We ran DFT (r2SCAN) on F at a vacancy trap on the Mo sublattice of molybdenum hemicarbide (Mo2C) (space group Pbcn) (F next to 3 Mo and 1 C) and found that its shortest F-Mo distance is 2.07 Å, its shortest F-C distance is 2.33 Å and its distance of F from the nearest ideal Mo site (a vacated one) is 1.29 Å.